Computed values

With AM05, we obtain for Rh2CoIn (I4/mmm) a near-Fermi-level density of states (DOS, window half-width ≈ 0.2 eV) of 1.450 states/eV per atom, an avg. Fermi velocity vF of 2.203 10⁵ m/s, a spin polarization P close to the Fermi level of -56.87 % and a maximum local spin moment of 1.864 μ_B.